Computed values

With r²SCAN+rVV10, we obtain for C12H12N4O2S in P-1 a mean Bader atomic volume of carbon of 9.4 Å3, a mean Bader atomic volume of hydrogen of 5.9 Å3, a mean Bader atomic volume of oxygen of 15.3 Å3, a mean Bader atomic volume of nitrogen of 12.4 Å3 and a mean Bader atomic volume of sulfur of 23.8 Å3.